{"compound": "AuGeAs", "space_group": "#160", "method": "OFR2", "calculated direct band gap [eV]": 1.370}
{"compound": "Cd2SeTe", "space_group": "P-4m2", "method": "r2SCAN", "calculated direct band gap [eV]": 0.914}